{"formula": "rhombohedral AgLiTcCl6", "sg": "R3, #146", "case": "substitutional Zn impurity at the Li site, 1 out of 4", "xc": "PBEsol", "substitution energy [eV]": 1.30}
{"formula": "monoclinic ordered Si0.5Ge0.5", "sg": "Cm, #8", "case": "substitutional Ga impurity at the Si site (site 2 of 4), 1 out of 16", "xc": "PET-OMat-S (machine-learned potential)", "substitution energy [eV]": 0.13}